With PBEsol, we obtain for the Si interstitial in zinc-blende indium phosphide (F$\bar{4}$3m) (in the q = +2 charge state) a distance from Si to P (the 4 nearest P) of 2.44 Å, a stretching force constant between Si and P (the 4 nearest P) of 2.2 eV/Å², a distance from Si to In (the 6 nearest In) of 3.14 Å and a stretching force constant between Si and In (the 6 nearest In) of 2.1 eV/Å².
With HSE06, we obtain for a Si-for-Ga substitution in zinc-blende gallium phosphide (in the q = +1 charge state) a distance from Si to P (the 4 nearest P) of 2.29 Å and a stretching force constant between Si and P (the 4 nearest P) of 7.5 eV/Å².